LaAgAl3 [I4mm] | r²SCAN | average volume per atom 21.1 Å³/atom